Relaxed structures from a DFT study of an adlayer of Al(CH3) on Al/Cu-terminated θ-CuAl2(101)

They can include metastable forms and reference structures, such as a clean host or a free molecule. Learned potentials proposed many of the starting structures, and made any amorphous part.

A slab (Al56C8Cu24H24), relaxed in rev-vdW-DF2 with the first 30 atoms held:
112
Lattice="12.0884 0 0 -3.0221 11.6434 0 0 0 25" pbc="T T F"
Al 3.979 2.763 6
Al 10.023 2.763 6
Al 0.957 6.644 6
Al 7.001 6.644 6
Al -2.065 10.525 6
Al 3.979 10.525 6
Cu 0 1.254 6.348
Cu 6.044 1.254 6.348
Cu 3.022 5.135 6.348
Cu 9.066 5.135 6.348
Cu 0 9.016 6.348
Cu 6.044 9.016 6.348
Al 0.957 3.626 6.696
Al 7.001 3.626 6.696
Al 3.979 7.507 6.696
Al 10.023 7.507 6.696
Al 0.957 11.388 6.696
Al 7.001 11.388 6.696
Al 2.065 1.235 7.896
Al 8.11 1.235 7.896
Al -0.957 5.116 7.896
Al 5.088 5.116 7.896
Al 2.065 8.997 7.896
Al 8.11 8.997 7.896
Cu 3.022 3.607 8.244
Cu 9.066 3.607 8.244
Cu 0 7.488 8.244
Cu 6.044 7.488 8.244
Cu 3.022 11.369 8.244
Cu 9.066 11.369 8.244
Al 5.083 2.087 8.573
Al 11.129 2.079 8.599
Al 2.052 5.982 8.586
Al 8.1 5.97 8.611
Al -0.951 9.85 8.604
Al 5.074 9.837 8.586
Al 7.011 3.568 9.737
Al 0.962 3.598 9.766
Al 3.988 7.456 9.841
Al 10.03 7.476 9.787
Al 0.981 11.322 9.793
Al 7.009 11.325 9.779
Cu 3.033 2.023 10.107
Cu 9.07 2.031 10.131
Cu 3.041 9.792 10.149
Cu 9.065 9.825 10.109
Cu 6.026 5.929 10.157
Cu -0.01 5.96 10.192
Al 7.045 0.501 10.422
Al 0.982 0.557 10.429
Al 10.003 4.447 10.446
Al 3.964 4.392 10.51
Al 0.978 8.308 10.519
Al 6.994 8.341 10.454
Al 5.055 1.953 11.729
Al 11.091 1.983 11.714
Al 2.029 5.8 11.767
Al 8.005 5.974 11.825
Al 5.065 9.768 11.83
Al -1.081 9.874 11.791
Cu 6.028 4.283 12.007
Cu 9.021 8.268 12.032
Cu 9.069 0.43 12.064
Cu 3.002 0.471 12.068
Cu -0.097 4.309 12.068
Cu 2.97 8.288 12.11
Al 7.764 2.567 12.253
Al 1.879 2.769 12.264
Al -1.094 6.837 12.34
Al 7.992 10.551 12.316
Al 2.046 10.687 12.318
Al 5.153 6.721 12.39
Al 9.846 4.416 13.254
Al 0.903 0.483 13.419
Al 3.969 4.348 13.397
Al 7.059 8.216 13.533
Al 0.78 8.414 13.51
Al 7.097 0.256 13.591
Al 0.562 5.581 14.08
Al 3.093 6.924 14.105
H 4.157 2.395 15.082
H 8.147 3.855 15.136
C 9.236 4.005 15.103
C 3.926 3.467 15.191
H -0.746 9.599 15.242
C 0.309 9.281 15.251
C 0.573 0.61 15.371
H 9.727 3.093 15.478
C 7.102 8.414 15.506
H 0.931 10.165 15.46
C 7.104 0.237 15.569
H -0.199 1.372 15.571
H 2.95 3.559 15.69
H 4.694 3.927 15.836
H 9.494 4.84 15.773
H 8.143 8.583 15.827
H 6.505 9.282 15.83
H -2.799 11.298 15.79
H 1.497 0.907 15.894
H 8.119 0.434 15.952
H 6.434 1.017 15.967
C 0.371 5.123 15.997
C 3.494 7.316 16.008
H 6.716 7.522 16.022
H 3.741 10.91 15.962
H 0.083 4.068 16.123
H 4.138 8.206 16.067
H 0.434 8.565 16.08
H 1.313 5.29 16.54
H -0.405 5.747 16.468
H 4.019 6.474 16.483
H 2.573 7.517 16.574

A slab (Al56C8Cu24H24), relaxed in rev-vdW-DF2 with the first 30 atoms held:
112
Lattice="12.0884 0 0 -3.0221 11.6434 0 0 0 25" pbc="T T F"
Al 3.979 2.763 6
Al 10.023 2.763 6
Al 0.957 6.644 6
Al 7.001 6.644 6
Al -2.065 10.525 6
Al 3.979 10.525 6
Cu 0 1.254 6.348
Cu 6.044 1.254 6.348
Cu 3.022 5.135 6.348
Cu 9.066 5.135 6.348
Cu 0 9.016 6.348
Cu 6.044 9.016 6.348
Al 0.957 3.626 6.696
Al 7.001 3.626 6.696
Al 3.979 7.507 6.696
Al 10.023 7.507 6.696
Al 0.957 11.388 6.696
Al 7.001 11.388 6.696
Al 2.065 1.235 7.896
Al 8.11 1.235 7.896
Al -0.957 5.116 7.896
Al 5.088 5.116 7.896
Al 2.065 8.997 7.896
Al 8.11 8.997 7.896
Cu 3.022 3.607 8.244
Cu 9.066 3.607 8.244
Cu 0 7.488 8.244
Cu 6.044 7.488 8.244
Cu 3.022 11.369 8.244
Cu 9.066 11.369 8.244
Al 5.077 2.094 8.601
Al 11.144 2.082 8.597
Al 2.053 5.963 8.588
Al 8.092 5.968 8.606
Al -0.956 9.847 8.601
Al 5.077 9.836 8.585
Al 7.004 11.324 9.749
Al 0.98 3.575 9.83
Al 7.018 3.557 9.759
Al 4 7.454 9.84
Al 10.036 7.451 9.791
Al 0.974 11.341 9.782
Cu 9.075 2.024 10.111
Cu 3.041 2.061 10.144
Cu -0.025 5.916 10.138
Cu 3.042 9.788 10.146
Cu 9.058 9.809 10.114
Cu 6.034 5.915 10.155
Al 7.035 0.518 10.44
Al 0.96 0.581 10.434
Al 10.032 4.416 10.486
Al 0.984 8.305 10.475
Al 7.004 8.303 10.454
Al 3.899 4.489 10.553
Al 11.047 2.013 11.724
Al 1.936 5.962 11.735
Al -1.006 9.839 11.666
Al 5.061 1.948 11.807
Al 8.038 5.924 11.809
Al 5.057 9.748 11.822
Cu 9.043 0.423 12.042
Cu 6.021 4.257 12
Cu 9.085 8.227 12.041
Cu 2.987 0.453 12.054
Cu -0.029 4.294 12.113
Cu 2.993 8.268 12.125
Al 7.944 2.697 12.289
Al -1.034 6.691 12.333
Al 7.841 10.415 12.267
Al 1.997 10.65 12.296
Al 2.183 2.839 12.38
Al 5.156 6.658 12.397
Al 0.864 0.57 13.273
Al 9.922 4.371 13.367
Al 0.777 8.382 13.41
Al 7.031 0.378 13.498
Al 7.123 8.077 13.559
Al 4.198 4.249 13.723
Al 1.397 4.697 14.104
Al 3.155 6.845 14.136
C 0.334 0.339 15.172
H -0.682 9.485 15.229
C 9.418 4.367 15.288
C 0.27 8.93 15.26
H 11.472 0.858 15.371
H 8.331 4.513 15.392
H -2.818 10.921 15.434
C 6.974 0.277 15.476
C 4.846 3.65 15.511
C 7.186 8.14 15.537
H 4.66 2.571 15.645
H 5.929 3.821 15.615
H 1.035 9.577 15.717
H 1.116 0.766 15.822
H 9.68 3.405 15.758
H 9.934 5.173 15.832
H 4.615 11.106 15.814
H 5.96 0.072 15.852
H 7.33 1.216 15.927
H 0.127 8.049 15.906
H 8.206 8.39 15.873
H 6.499 8.903 15.935
C 0.883 4.365 15.987
H 6.905 7.169 15.976
C 3.44 7.47 15.997
H 3.632 8.553 16.018
H 0.253 3.468 16.078
H 4.336 4.183 16.33
H 0.32 5.22 16.393
H 4.306 6.952 16.437
H 1.782 4.224 16.606
H 2.558 7.262 16.622

A slab (Al56C8Cu24H24), relaxed in rev-vdW-DF2 with the first 30 atoms held:
112
Lattice="12.0884 0 0 -3.0221 11.6434 0 0 0 25" pbc="T T F"
Al 3.979 2.763 6
Al 10.023 2.763 6
Al 0.957 6.644 6
Al 7.001 6.644 6
Al -2.065 10.525 6
Al 3.979 10.525 6
Cu 0 1.254 6.348
Cu 6.044 1.254 6.348
Cu 3.022 5.135 6.348
Cu 9.066 5.135 6.348
Cu 0 9.016 6.348
Cu 6.044 9.016 6.348
Al 0.957 3.626 6.696
Al 7.001 3.626 6.696
Al 3.979 7.507 6.696
Al 10.023 7.507 6.696
Al 0.957 11.388 6.696
Al 7.001 11.388 6.696
Al 2.065 1.235 7.896
Al 8.11 1.235 7.896
Al -0.957 5.116 7.896
Al 5.088 5.116 7.896
Al 2.065 8.997 7.896
Al 8.11 8.997 7.896
Cu 3.022 3.607 8.244
Cu 9.066 3.607 8.244
Cu 0 7.488 8.244
Cu 6.044 7.488 8.244
Cu 3.022 11.369 8.244
Cu 9.066 11.369 8.244
Al 5.078 2.094 8.602
Al 11.144 2.083 8.597
Al 2.053 5.963 8.588
Al 8.092 5.968 8.606
Al -0.957 9.847 8.601
Al 5.077 9.836 8.585
Al 7.004 11.324 9.749
Al 0.98 3.575 9.831
Al 7.019 3.557 9.76
Al 4 7.454 9.84
Al 10.036 7.452 9.79
Al 0.973 11.342 9.781
Cu 9.075 2.024 10.112
Cu 3.041 2.061 10.143
Cu -0.025 5.917 10.137
Cu 3.042 9.788 10.145
Cu 9.057 9.81 10.115
Cu 6.034 5.915 10.155
Al 7.034 0.518 10.44
Al 0.958 0.582 10.434
Al 10.032 4.416 10.487
Al 0.984 8.304 10.475
Al 7.004 8.303 10.454
Al 3.899 4.489 10.553
Al 11.046 2.014 11.727
Al 1.936 5.961 11.736
Al -1.006 9.839 11.666
Al 5.06 1.949 11.806
Al 8.039 5.924 11.807
Al 5.057 9.748 11.821
Cu 9.042 0.423 12.042
Cu 6.022 4.256 12
Cu 9.086 8.227 12.041
Cu 2.985 0.453 12.053
Cu -0.031 4.295 12.114
Cu 2.994 8.268 12.125
Al 7.951 2.702 12.292
Al -1.033 6.692 12.331
Al 7.839 10.414 12.268
Al 1.993 10.648 12.293
Al 2.181 2.839 12.378
Al 5.156 6.658 12.397
Al 0.863 0.57 13.273
Al 9.921 4.374 13.371
Al 0.778 8.381 13.411
Al 7.026 0.383 13.493
Al 7.125 8.074 13.56
Al 4.199 4.247 13.723
Al 1.397 4.696 14.104
Al 3.156 6.843 14.136
C 0.338 0.339 15.174
H -0.684 9.473 15.234
C 9.421 4.401 15.293
C 0.273 8.928 15.262
H 11.478 0.861 15.376
H 8.334 4.544 15.396
H -2.817 10.921 15.435
C 6.956 0.274 15.469
C 4.839 3.643 15.512
C 7.189 8.131 15.538
H 5.932 3.75 15.597
H 4.589 2.581 15.671
H 1.034 9.583 15.714
H 5.928 0.141 15.839
H 1.123 0.763 15.821
H 9.689 3.449 15.779
H 9.934 5.219 15.822
H 4.534 11.054 15.804
H 7.377 1.182 15.928
H 0.142 8.047 15.911
H 8.204 8.397 15.875
H 6.488 8.88 15.94
C 0.887 4.36 15.987
H 6.925 7.153 15.972
C 3.438 7.467 15.998
H 3.6 8.555 16.023
H 0.259 3.461 16.078
H 4.375 4.223 16.327
H 0.323 5.214 16.396
H 4.322 6.972 16.427
H 1.788 4.219 16.604
H 2.568 7.231 16.628

A slab (Al56C8Cu24H24), relaxed in rev-vdW-DF2 with the first 30 atoms held:
112
Lattice="12.0884 0 0 -3.0221 11.6434 0 0 0 25" pbc="T T F"
Al 3.979 2.763 6
Al 10.023 2.763 6
Al 0.957 6.644 6
Al 7.001 6.644 6
Al -2.065 10.525 6
Al 3.979 10.525 6
Cu 0 1.254 6.348
Cu 6.044 1.254 6.348
Cu 3.022 5.135 6.348
Cu 9.066 5.135 6.348
Cu 0 9.016 6.348
Cu 6.044 9.016 6.348
Al 0.957 3.626 6.696
Al 7.001 3.626 6.696
Al 3.979 7.507 6.696
Al 10.023 7.507 6.696
Al 0.957 11.388 6.696
Al 7.001 11.388 6.696
Al 2.065 1.235 7.896
Al 8.11 1.235 7.896
Al -0.957 5.116 7.896
Al 5.088 5.116 7.896
Al 2.065 8.997 7.896
Al 8.11 8.997 7.896
Cu 3.022 3.607 8.244
Cu 9.066 3.607 8.244
Cu 0 7.488 8.244
Cu 6.044 7.488 8.244
Cu 3.022 11.369 8.244
Cu 9.066 11.369 8.244
Al 5.083 2.087 8.574
Al 11.13 2.079 8.6
Al 2.052 5.981 8.586
Al 8.1 5.97 8.611
Al -0.951 9.849 8.605
Al 5.073 9.837 8.586
Al 7.011 3.567 9.737
Al 0.964 3.597 9.77
Al 3.987 7.456 9.84
Al 10.031 7.476 9.786
Al 0.981 11.323 9.792
Al 7.009 11.325 9.778
Cu 3.033 2.023 10.107
Cu 9.07 2.03 10.13
Cu 3.041 9.792 10.149
Cu 9.065 9.825 10.109
Cu 6.026 5.928 10.157
Cu -0.01 5.959 10.192
Al 7.044 0.502 10.422
Al 0.981 0.56 10.43
Al 10.004 4.446 10.447
Al 3.964 4.392 10.511
Al 0.978 8.306 10.519
Al 6.994 8.34 10.453
Al 5.054 1.954 11.732
Al 11.088 1.986 11.714
Al 2.031 5.798 11.768
Al 8.006 5.973 11.822
Al 5.065 9.767 11.83
Al -1.079 9.874 11.789
Cu 6.029 4.282 12.007
Cu 9.022 8.267 12.032
Cu 9.067 0.429 12.063
Cu 3.001 0.472 12.068
Cu -0.098 4.309 12.07
Cu 2.97 8.287 12.11
Al 7.77 2.571 12.254
Al 1.892 2.779 12.269
Al -1.094 6.834 12.339
Al 7.987 10.547 12.314
Al 2.044 10.686 12.317
Al 5.152 6.717 12.39
Al 9.845 4.414 13.257
Al 0.899 0.49 13.412
Al 3.975 4.342 13.409
Al 7.06 8.21 13.533
Al 0.78 8.411 13.509
Al 7.094 0.259 13.588
Al 0.565 5.578 14.08
Al 3.094 6.921 14.106
H 4.176 2.405 15.109
H 8.144 3.875 15.143
C 9.232 4.034 15.112
C 3.961 3.481 15.212
C 0.307 9.278 15.25
H -0.745 9.608 15.234
C 0.56 0.613 15.363
H 9.728 3.135 15.509
C 7.107 8.402 15.506
H 0.938 10.154 15.466
C 7.1 0.241 15.566
H -0.224 1.362 15.559
H 2.996 3.59 15.73
H 4.748 3.937 15.838
H 9.479 4.885 15.766
H 8.149 8.573 15.825
H 6.509 9.267 15.836
H -2.798 11.296 15.781
H 8.112 0.449 15.95
H 1.477 0.925 15.889
H 6.421 1.013 15.963
C 0.376 5.119 15.998
C 3.493 7.316 16.008
H 6.727 7.507 16.02
H 3.747 10.91 15.959
H 0.096 4.061 16.124
H 4.152 8.195 16.066
H 0.418 8.558 16.078
H 1.317 5.293 16.541
H -0.405 5.737 16.469
H 4.002 6.468 16.489
H 2.573 7.535 16.569

A slab (Al58C10Cu24H30), relaxed in rev-vdW-DF2 with the first 30 atoms held:
122
Lattice="12.0884 0 0 -3.0221 11.6434 0 0 0 25" pbc="T T F"
Al 3.979 2.763 6
Al 10.023 2.763 6
Al 0.957 6.644 6
Al 7.001 6.644 6
Al -2.065 10.525 6
Al 3.979 10.525 6
Cu 0 1.254 6.348
Cu 6.044 1.254 6.348
Cu 3.022 5.135 6.348
Cu 9.066 5.135 6.348
Cu 0 9.016 6.348
Cu 6.044 9.016 6.348
Al 0.957 3.626 6.696
Al 7.001 3.626 6.696
Al 3.979 7.507 6.696
Al 10.023 7.507 6.696
Al 0.957 11.388 6.696
Al 7.001 11.388 6.696
Al 2.065 1.235 7.896
Al 8.11 1.235 7.896
Al -0.957 5.116 7.896
Al 5.088 5.116 7.896
Al 2.065 8.997 7.896
Al 8.11 8.997 7.896
Cu 3.022 3.607 8.244
Cu 9.066 3.607 8.244
Cu 0 7.488 8.244
Cu 6.044 7.488 8.244
Cu 3.022 11.369 8.244
Cu 9.066 11.369 8.244
Al 5.091 2.09 8.575
Al 11.135 2.09 8.575
Al 2.039 5.971 8.583
Al 8.084 5.971 8.584
Al -0.966 9.851 8.591
Al 5.078 9.851 8.591
Al 0.949 3.591 9.752
Al 6.993 3.592 9.752
Al 3.943 7.482 9.775
Al 9.987 7.482 9.776
Al 0.963 11.336 9.772
Al 7.008 11.336 9.772
Cu 3.044 2.038 10.115
Cu 9.088 2.038 10.114
Cu 3.015 9.818 10.129
Cu 9.059 9.818 10.129
Cu -0.03 5.966 10.19
Cu 6.015 5.966 10.19
Al 1.003 0.542 10.396
Al 7.048 0.542 10.396
Al 3.984 4.391 10.512
Al 10.028 4.391 10.512
Al 0.942 8.345 10.508
Al 6.987 8.345 10.508
Al 5.09 1.977 11.704
Al 11.133 1.977 11.707
Al 2.031 5.846 11.757
Al 8.075 5.844 11.76
Al -1.082 9.904 11.82
Al 4.961 9.905 11.82
Cu 3.03 0.478 12.062
Cu 9.074 0.478 12.063
Cu -0.022 4.325 12.072
Cu 6.021 4.325 12.072
Cu 2.931 8.34 12.095
Cu 8.976 8.34 12.097
Al 1.788 2.662 12.232
Al 7.834 2.664 12.232
Al -1.005 6.929 12.29
Al 5.04 6.934 12.288
Al 2.068 10.738 12.306
Al 8.113 10.739 12.306
Al 9.948 4.447 13.33
Al 3.902 4.45 13.33
Al 0.801 8.484 13.524
Al 6.846 8.487 13.526
Al 1.012 0.428 13.56
Al 7.054 0.43 13.559
Al 0.57 5.634 14.092
Al 6.608 5.638 14.092
Al 3.079 6.993 14.118
Al 9.121 6.991 14.118
H 3.995 2.389 14.902
H 10.054 2.408 14.928
C 3.509 3.375 14.977
C 9.55 3.387 14.985
H 8.477 3.208 15.149
H 2.436 3.213 15.155
C 0.422 9.399 15.264
C 6.468 9.407 15.263
H -0.593 9.825 15.274
H 5.451 9.829 15.274
H 1.133 10.224 15.432
H 7.177 10.235 15.425
C 0.825 0.557 15.53
C 6.863 0.562 15.528
H 0.131 1.374 15.792
H 6.163 1.375 15.787
H 3.922 3.908 15.849
H 9.941 3.936 15.857
H 1.796 0.769 16.005
H 7.832 0.782 16.005
C 0.428 5.136 16.007
C 6.457 5.147 16.009
C 3.434 7.378 16.034
C 9.473 7.359 16.037
H -2.599 11.27 15.962
H 3.445 11.273 15.962
H 0.227 4.058 16.11
H 6.328 4.059 16.115
H 0.502 8.698 16.111
H 6.553 8.711 16.113
H 4.426 7.835 16.153
H -1.648 7.866 16.157
H 2.683 8.076 16.432
H 1.366 5.359 16.536
H 5.601 5.644 16.488
H -0.381 5.687 16.509
H 8.69 8.007 16.455
H 7.365 5.437 16.558
H 9.494 6.426 16.618
H 3.399 6.457 16.633

A slab (Al58C10Cu24H30), relaxed in rev-vdW-DF2 with the first 30 atoms held:
122
Lattice="12.0884 0 0 -3.0221 11.6434 0 0 0 25" pbc="T T F"
Al 3.979 2.763 6
Al 10.023 2.763 6
Al 0.957 6.644 6
Al 7.001 6.644 6
Al -2.065 10.525 6
Al 3.979 10.525 6
Cu 0 1.254 6.348
Cu 6.044 1.254 6.348
Cu 3.022 5.135 6.348
Cu 9.066 5.135 6.348
Cu 0 9.016 6.348
Cu 6.044 9.016 6.348
Al 0.957 3.626 6.696
Al 7.001 3.626 6.696
Al 3.979 7.507 6.696
Al 10.023 7.507 6.696
Al 0.957 11.388 6.696
Al 7.001 11.388 6.696
Al 2.065 1.235 7.896
Al 8.11 1.235 7.896
Al -0.957 5.116 7.896
Al 5.088 5.116 7.896
Al 2.065 8.997 7.896
Al 8.11 8.997 7.896
Cu 3.022 3.607 8.244
Cu 9.066 3.607 8.244
Cu 0 7.488 8.244
Cu 6.044 7.488 8.244
Cu 3.022 11.369 8.244
Cu 9.066 11.369 8.244
Al 5.09 2.09 8.575
Al 11.135 2.09 8.575
Al 2.039 5.971 8.584
Al 8.083 5.971 8.584
Al -0.966 9.851 8.591
Al 5.078 9.851 8.591
Al 0.949 3.591 9.752
Al 6.993 3.592 9.753
Al 3.943 7.482 9.775
Al 9.987 7.482 9.776
Al 0.963 11.336 9.772
Al 7.007 11.336 9.771
Cu 3.044 2.038 10.115
Cu 9.088 2.038 10.115
Cu 3.015 9.818 10.128
Cu 9.059 9.818 10.128
Cu -0.03 5.966 10.189
Cu 6.015 5.966 10.189
Al 1.003 0.542 10.396
Al 7.048 0.542 10.396
Al 3.984 4.39 10.512
Al 10.028 4.39 10.512
Al 0.942 8.345 10.508
Al 6.986 8.345 10.508
Al 5.089 1.977 11.705
Al 11.133 1.977 11.705
Al 2.031 5.845 11.757
Al 8.075 5.845 11.757
Al -1.083 9.904 11.82
Al 4.961 9.904 11.819
Cu 3.029 0.478 12.063
Cu 9.074 0.478 12.063
Cu -0.023 4.326 12.073
Cu 6.021 4.326 12.073
Cu 2.931 8.339 12.095
Cu 8.975 8.339 12.096
Al 1.787 2.662 12.232
Al 7.831 2.662 12.232
Al -1.005 6.93 12.29
Al 5.039 6.93 12.289
Al 2.068 10.737 12.305
Al 8.112 10.738 12.305
Al 3.902 4.45 13.331
Al 9.946 4.45 13.33
Al 0.801 8.484 13.526
Al 6.845 8.484 13.525
Al 1.01 0.428 13.56
Al 7.055 0.427 13.56
Al 0.569 5.636 14.093
Al 6.613 5.637 14.093
Al 3.077 6.992 14.119
Al 9.121 6.993 14.12
H 4 2.393 14.908
H 10.048 2.399 14.914
C 3.507 3.377 14.979
C 9.55 3.38 14.98
H 8.477 3.207 15.147
H 2.434 3.208 15.151
C 0.421 9.406 15.262
C 6.463 9.409 15.26
H -0.605 9.805 15.28
H 5.437 9.805 15.278
H 1.113 10.251 15.413
H 7.153 10.255 15.409
C 0.819 0.559 15.529
C 6.865 0.556 15.529
H 0.122 1.373 15.788
H 6.169 1.371 15.79
H 3.913 3.913 15.852
H 9.948 3.922 15.853
H 1.788 0.774 16.006
H 7.835 0.771 16.005
C 0.411 5.131 16.006
C 6.451 5.135 16.007
C 3.444 7.381 16.032
C 9.489 7.38 16.032
H -2.603 11.271 15.961
H 3.444 11.268 15.961
H 0.274 4.042 16.102
H 6.347 4.043 16.105
H 0.529 8.716 16.114
H 6.574 8.72 16.113
H -1.589 7.793 16.151
H 4.462 7.773 16.154
H 2.737 8.132 16.415
H 8.768 8.114 16.422
H -0.443 5.629 16.488
H 5.576 5.607 16.477
H 1.32 5.409 16.559
H 7.343 5.444 16.57
H 3.345 6.472 16.644
H 9.412 6.466 16.64

A slab (Al58C10Cu24H30), relaxed in rev-vdW-DF2 with the first 30 atoms held:
122
Lattice="12.0884 0 0 -3.0221 11.6434 0 0 0 25" pbc="T T F"
Al 3.979 2.763 6
Al 10.023 2.763 6
Al 0.957 6.644 6
Al 7.001 6.644 6
Al -2.065 10.525 6
Al 3.979 10.525 6
Cu 0 1.254 6.348
Cu 6.044 1.254 6.348
Cu 3.022 5.135 6.348
Cu 9.066 5.135 6.348
Cu 0 9.016 6.348
Cu 6.044 9.016 6.348
Al 0.957 3.626 6.696
Al 7.001 3.626 6.696
Al 3.979 7.507 6.696
Al 10.023 7.507 6.696
Al 0.957 11.388 6.696
Al 7.001 11.388 6.696
Al 2.065 1.235 7.896
Al 8.11 1.235 7.896
Al -0.957 5.116 7.896
Al 5.088 5.116 7.896
Al 2.065 8.997 7.896
Al 8.11 8.997 7.896
Cu 3.022 3.607 8.244
Cu 9.066 3.607 8.244
Cu 0 7.488 8.244
Cu 6.044 7.488 8.244
Cu 3.022 11.369 8.244
Cu 9.066 11.369 8.244
Al 5.091 2.09 8.575
Al 11.134 2.09 8.575
Al 2.039 5.971 8.584
Al 8.083 5.971 8.584
Al -0.966 9.851 8.591
Al 5.078 9.851 8.591
Al 0.948 3.592 9.752
Al 6.993 3.591 9.753
Al 3.943 7.482 9.776
Al 9.987 7.482 9.775
Al 0.963 11.336 9.772
Al 7.007 11.336 9.772
Cu 3.044 2.038 10.114
Cu 9.088 2.038 10.115
Cu 3.015 9.818 10.129
Cu 9.059 9.818 10.129
Cu -0.029 5.966 10.189
Cu 6.014 5.966 10.189
Al 1.004 0.542 10.396
Al 7.048 0.542 10.396
Al 3.984 4.391 10.512
Al 10.028 4.391 10.512
Al 0.943 8.345 10.508
Al 6.986 8.345 10.508
Al 5.089 1.977 11.706
Al 11.134 1.977 11.705
Al 2.031 5.845 11.758
Al 8.076 5.847 11.756
Al -1.083 9.904 11.82
Al 4.961 9.904 11.82
Cu 3.029 0.478 12.063
Cu 9.074 0.477 12.063
Cu -0.023 4.326 12.073
Cu 6.022 4.326 12.073
Cu 2.931 8.339 12.096
Cu 8.975 8.339 12.095
Al 1.788 2.663 12.232
Al 7.83 2.661 12.233
Al -1.004 6.933 12.289
Al 5.04 6.929 12.29
Al 2.068 10.738 12.305
Al 8.112 10.737 12.306
Al 3.903 4.449 13.33
Al 9.946 4.451 13.331
Al 0.802 8.486 13.526
Al 6.846 8.484 13.526
Al 1.01 0.429 13.56
Al 7.055 0.427 13.561
Al 0.566 5.638 14.093
Al 6.615 5.635 14.092
Al 3.076 6.991 14.119
Al 9.123 6.993 14.119
H 4.002 2.399 14.915
H 10.038 2.389 14.902
C 3.507 3.381 14.98
C 9.55 3.375 14.976
H 2.434 3.21 15.15
H 8.477 3.211 15.151
C 0.422 9.409 15.262
C 6.468 9.402 15.264
H -0.601 9.815 15.278
H 5.447 9.813 15.281
H 1.119 10.248 15.416
H 7.169 10.237 15.422
C 0.82 0.561 15.529
C 6.864 0.552 15.53
H 0.123 1.376 15.788
H 6.155 1.356 15.791
H 9.96 3.908 15.849
H 3.907 3.922 15.853
H 1.79 0.777 16.005
H 7.83 0.781 16.008
C 0.407 5.139 16.008
C 6.461 5.134 16.007
C 3.438 7.37 16.034
C 9.488 7.386 16.031
H -2.601 11.273 15.962
H 3.456 11.258 15.961
H 0.293 4.048 16.108
H 6.305 4.048 16.106
H 0.523 8.717 16.114
H 6.565 8.706 16.113
H -1.586 7.79 16.151
H 4.434 7.817 16.154
H 2.694 8.074 16.435
H 8.774 8.128 16.415
H -0.46 5.621 16.481
H 5.62 5.649 16.494
H 1.306 5.44 16.565
H 7.378 5.397 16.553
H 3.396 6.447 16.631
H 9.401 6.476 16.644

A slab (Al58C10Cu24H30), relaxed in rev-vdW-DF2 with the first 30 atoms held:
122
Lattice="12.0884 0 0 -3.0221 11.6434 0 0 0 25" pbc="T T F"
Al 3.979 2.763 6
Al 10.023 2.763 6
Al 0.957 6.644 6
Al 7.001 6.644 6
Al -2.065 10.525 6
Al 3.979 10.525 6
Cu 0 1.254 6.348
Cu 6.044 1.254 6.348
Cu 3.022 5.135 6.348
Cu 9.066 5.135 6.348
Cu 0 9.016 6.348
Cu 6.044 9.016 6.348
Al 0.957 3.626 6.696
Al 7.001 3.626 6.696
Al 3.979 7.507 6.696
Al 10.023 7.507 6.696
Al 0.957 11.388 6.696
Al 7.001 11.388 6.696
Al 2.065 1.235 7.896
Al 8.11 1.235 7.896
Al -0.957 5.116 7.896
Al 5.088 5.116 7.896
Al 2.065 8.997 7.896
Al 8.11 8.997 7.896
Cu 3.022 3.607 8.244
Cu 9.066 3.607 8.244
Cu 0 7.488 8.244
Cu 6.044 7.488 8.244
Cu 3.022 11.369 8.244
Cu 9.066 11.369 8.244
Al 5.085 2.088 8.557
Al 11.131 2.075 8.602
Al 2.047 5.964 8.58
Al 8.114 5.985 8.614
Al -1.007 9.836 8.583
Al 5.054 9.836 8.555
Al 6.996 3.564 9.715
Al 6.972 11.335 9.732
Al 1.004 3.571 9.797
Al 3.977 7.453 9.783
Al 10.038 7.476 9.817
Al 0.956 11.321 9.752
Cu 3.059 2.025 10.086
Cu 9.068 2.013 10.133
Cu 6.038 5.935 10.114
Cu 2.995 9.795 10.108
Cu 0.03 5.953 10.215
Cu 9.05 9.831 10.196
Al 10.111 4.385 10.425
Al 1.042 0.516 10.453
Al 7.012 0.521 10.462
Al 3.969 4.43 10.463
Al 0.951 8.294 10.571
Al 6.874 8.394 10.559
Al 11.129 2.03 11.726
Al 5.04 2.053 11.711
Al 8.089 5.85 11.656
Al 4.936 9.863 11.771
Al 2.073 5.868 11.917
Al -1.042 9.841 11.95
Cu 3.059 0.468 12.028
Cu 0.057 4.253 12.046
Cu 6.044 4.324 11.996
Cu 9.023 0.491 12.146
Cu 3.017 8.22 12.077
Cu 8.938 8.206 12.052
Al 7.845 2.716 12.216
Al 8.185 10.946 12.232
Al 2.103 2.818 12.311
Al 4.972 6.555 12.306
Al 1.997 10.584 12.28
Al -1.086 6.887 12.37
Al 9.998 4.434 13.231
Al 6.83 0.511 13.479
Al 4.076 4.218 13.509
Al 1.141 0.533 13.578
Al 1.005 8.248 13.552
Al 7.112 7.724 13.704
Al 0.469 5.57 14.072
Al 4.48 8.47 14.072
Al 9.345 9.484 14.109
Al 6.346 10.514 14.118
C 9.47 3.69 15.005
H 9.984 2.726 15.145
H 8.386 3.532 15.105
H 6.974 5.722 15.328
C 0.886 9.163 15.327
H 0.076 9.907 15.31
C 6.301 0.894 15.359
H 5.254 1.238 15.367
C 7.516 6.681 15.366
C 1.055 1.156 15.467
H 1.169 2.251 15.503
C 4.13 4.148 15.491
H 8.588 6.466 15.488
H 1.821 9.705 15.535
H 6.929 1.67 15.824
H 5.153 3.889 15.809
H 9.79 4.376 15.806
H 3.442 3.393 15.902
H 3.88 5.124 15.932
H 1.893 0.717 16.034
H 9.3 0.695 15.975
H 0.116 0.888 15.975
C 0.467 5.308 16.03
H 3.11 7.451 16.037
C 4.019 8.066 15.962
C 6.428 11.249 15.968
H 3.339 11.631 15.982
C 9.607 9.227 16.055
H -1.872 8.323 16.214
H 0.696 8.469 16.16
H 0.265 4.259 16.294
H 7.177 7.224 16.263
H 4.85 7.517 16.428
H 7.405 11.032 16.423
H 1.437 5.59 16.466
H -0.31 5.934 16.497
H 3.85 8.986 16.542
H -1.962 10.076 16.518
H 8.646 9.08 16.567
H 5.652 10.792 16.602
